{"formula": "non-crystalline InGaZnO4 formed by cooling at 270 kelvin per picosecond", "case": "In atom (bonded to 5 O; 2.19 Å from the defect) at an O vacancy (charge +2; the missing O was bonded to 1 In, 2 Ga and 1 Zn; nearest metals Ga at 2.1 Å, In at 2.2 Å, Ga at 2.3 Å, Zn at 2.4 Å and Ga at 3.6 Å)", "xc": "LAK on r2SCAN geometries", "remark": "such values missed their lab check, which had only other elements; a learned potential made the glass", "QCC C_Q for In-115 [MHz]": -250}
{"formula": "a-InGaZnO (In:Ga:Zn = 2:1:1)", "case": "In atom (bonded to 5 O; 3.63 Å from the defect) at an O vacancy (charge +2; the missing O was bonded to 1 In and 2 Ga; nearest metals In at 2.1 Å, Ga at 2.6 Å, Ga at 2.7 Å, Zn at 3.2 Å and In at 3.3 Å)", "xc": "LAK on r2SCAN geometries", "remark": "such values missed their lab check, which had only other elements; a learned potential made the glass", "QCC C_Q for In-115 [MHz]": 242}
{"formula": "amorphous In2O3", "case": "In atom (neighbours O at 2.12, 2.17, 2.19 and 2.22 Å; H at 1.83 Å; nearest metal In at 3.13 Å; 1.83 Å from the defect) at an O vacancy holding one H (charge +1; as H on metal; the missing O was bonded to 3 In; nearest metals In at 2.1 Å, In at 2.3 Å, In at 3.1 Å, In at 3.7 Å and In at 3.9 Å)", "xc": "LAK on r2SCAN geometries", "remark": "such values missed their lab check, which had only other elements; a learned potential made the glass; includes a lasting rearrangement of the glass", "QCC C_Q for In-115 [MHz]": 150, "EFG asymmetry parameter η": 0.57}
{"formula": "a-InGaZnO (In:Ga:Zn = 10:1:1)", "case": "In atom (bonded to 5 O; 2.79 Å from the defect) at an O vacancy holding one H (charge -1; as H on metal; the missing O was bonded to 3 In; nearest metals Ga at 1.6 Å, In at 2.1 Å, In at 2.1 Å, In at 2.2 Å and In at 3.9 Å)", "xc": "HSE06 on r2SCAN geometries", "remark": "such values missed their lab check, which had only other elements; a learned potential made the glass; it may ionize in a larger cell; metals trap two of the electrons, and in HSE06 such forms are almost never as stable as charge +1", "QCC C_Q for In-115 [MHz]": -186}
{"formula": "amorphous In-Ga-Zn oxide (In:Ga:Zn = 5:1:6)", "case": "In atom (bonded to 6 O; to 5 O without the defect; 3.44 Å from the defect) at interstitial H (charge -1; as a hydroxyl; nearest metals Zn at 2.3 Å, Zn at 2.3 Å, Zn at 2.5 Å, In at 2.6 Å and Ga at 2.7 Å)", "xc": "HSE06 on r2SCAN geometries", "remark": "such values missed their lab check, which had only other elements; a learned potential made the glass; it may ionize in a larger cell; metals trap two of the electrons, and in HSE06 such forms are almost never as stable as charge +1; includes a lasting rearrangement of the glass", "QCC C_Q for In-115 [MHz]": -319}
{"formula": "a-InZnO (In:Zn = 2:1)", "case": "In atom (bonded to 6 O; 2.75 Å from the defect) at interstitial H (charge +1; as a hydroxyl; nearest metals Zn at 2.3 Å, In at 2.6 Å, In at 2.7 Å, In at 2.8 Å and In at 2.8 Å)", "xc": "r2SCAN", "remark": "such values missed their lab check, which had only other elements; a learned potential made the glass", "QCC C_Q for In-115 [MHz]": -208, "EFG asymmetry parameter η": 0.11}
{"formula": "a-InGaZnO (In:Ga:Zn = 1:1:4)", "case": "In atom (bonded to 5 O; to 6 O without the defect; 2.22 Å from the defect) at an O vacancy (charge +2; the missing O was bonded to 1 In, 1 Ga and 1 Zn; nearest metals In at 2.2 Å, Zn at 2.3 Å, Ga at 2.8 Å, Zn at 3.1 Å and Zn at 3.4 Å)", "xc": "LAK on r2SCAN geometries", "remark": "such values missed their lab check, which had only other elements; a learned potential made the glass", "QCC C_Q for In-115 [MHz]": 304}
{"formula": "a-InGaZnO (In:Ga:Zn = 1:1:2)", "case": "In atom (bonded to 5 O; 2.95 Å from the defect) at interstitial H (charge -1; as H on metal; nearest metals Ga at 1.6 Å, Zn at 1.9 Å, Zn at 2.3 Å, In at 3.0 Å and Zn at 3.2 Å)", "xc": "LAK on r2SCAN geometries", "remark": "such values missed their lab check, which had only other elements; a learned potential made the glass; usually not the lowest form at this charge; includes a lasting rearrangement of the glass", "QCC C_Q for In-115 [MHz]": -126}